First-principles data

compound, space group, system, theory, "percentage of magnetic-ion-derived states at the poorer edge of the DMFT gap E_g, reported as 0 if E_g is zero or set by a wide band [%]"
hexagonal Ti₃Mn₃GeSi₂, No. 189, "double counting: fixed, bands: r2scan, kelvin: 600", r2SCAN+DMFT at 600 K with a fixed double counting, 0.00
orthorhombic Co₅Rh₆Al₅, No. 51, "double counting: fixed, kelvin: 600", PBEsol+DMFT at 600 K with a fixed double counting, 0.00